DFT results

| Crystal | Space group | System | Theory | Remark | Result | experiment |
|---|---|---|---|---|---|---|
| Hf₂Os₁₀Sc₅Ta₃ | No. 139 | (102)-oriented surface | DFT (r2SCAN) | - | surface energy 3.06 J/m2 | - |
| CoSiY | No. 129 | - | DFT (r2SCAN) | - | density 5.55 g/cm³; energy above competing phases -37 meV/atom; cohesive energy 5.22 eV/atom; states at Fermi level 0.45 per eV per atom | - |
| ScCo3B2 | P6/mmm | (20-21) surface, no spin | DFT (PBEsol) | - | work function 4.39 eV | - |
| Pt2CuIn | P4/mmm | (101) surface | DFT (r2SCAN) | - | surface energy 1.52 J/m2 | - |
| KCuPtS3 | P63/mcm | - | DFT (r2SCAN) | - | density 5.17 g/cm³; energy above competing phases 6 meV/atom; cohesive energy 3.91 eV/atom | - |
| CuIrNbNi₄Te₂ | No. 12 | - | DFT (r2SCAN) | - | density 9.96 g/cm³; energy above competing phases 65 meV/atom; cohesive energy 4.74 eV/atom; states at Fermi level 0.42 per eV per atom | - |
| Pb26BeS27 | Imm2 | - | hybrid DFT (HSE06) | - | calculated band gap 0.95 eV | - |
| Ni₃Si₂ | No. 62 | - | DFT (PBEsol) | - | energy of formation -0.57 eV/atom | Ni3Si2 (Cmc21): formation enthalpy -55.5 kcal/mol (298 K) |
| Cd₂NbO₇Ta | No. 74 | - | DFT (r2SCAN) | - | bulk modulus 170 GPa | - |
| AlBiRu₃Ti₃ | No. 119 | - | DFT (r2SCAN) | - | density 7.82 g/cm³; energy above competing phases 100 meV/atom; cohesive energy 5.47 eV/atom; states at Fermi level 0.27 per eV per atom | - |
| Hg2CuTi-type AlMn₂Ni | - | (111)-oriented surface | DFT (r2SCAN) | - | surface energy 1.93 J/m2 | - |
| CuIr₂Pt₂ | No. 164 | - | DFT (r2SCAN) | - | density 19.56 g/cm³; energy above competing phases 103 meV/atom; cohesive energy 5.89 eV/atom; states at Fermi level 0.82 per eV per atom | - |
| Ag₂I₂MgSe | No. 36 | - | DFT (r2SCAN) | - | volume 32.4 Å³/atom | - |
| CaTbTl₂ | No. 123 | - | DFT (r2SCAN) | - | volume 27.7 Å³/atom | - |
| CsSc16Te20 | P-6m2 | - | r2SCAN+rVV10 | - | net moment 0.00 μB/atom | - |
| GaNi₃Te₂ | No. 194 | - | DFT (r2SCAN) | - | energy of formation -0.31 eV/atom | - |
| CsNdSe₂ | No. 166 | - | hybrid DFT (HSE06) | 4f levels left out | calculated least direct gap 3.15 eV; calculated band gap with spin-orbit coupling 2.41 eV | - |
| GdNi7O12 | Im-3 | (301) surface | DFT (r2SCAN) | - | surface energy 1.78 J/m2 | - |
| zinc-blende palladium hydride | - | - | DFT (r2SCAN) | - | mean surface energy of the equilibrium shape 0.95 J/m²; flatness of the equilibrium shape 1; elongation of the equilibrium shape 1; sphericity of the equilibrium shape 0.87; formation energy of a 5 nm particle -0.034 eV per atom | - |
| GeNb₁₈S₃₆Sc₅ | No. 149 | - | DFT (r2SCAN) | - | shear modulus 61 GPa; Young's modulus 149 GPa | - |
| F₅ISc₂ | No. 65 | - | DFT (r2SCAN) | - | net moment 0.00 μB/atom | - |
| Ba₄Nb₁₂O₁₉ | No. 65 | - | DFT (r2SCAN) | - | volume 13.4 Å³/atom | - |
| Al₂MgSe₃Te | No. 8 | - | hybrid DFT (HSE06) | - | calculated band gap 2.38 eV | - |
| AgBaLaTe₃ | No. 63 | - | hybrid DFT (HSE06) | - | calculated least direct gap 1.84 eV | - |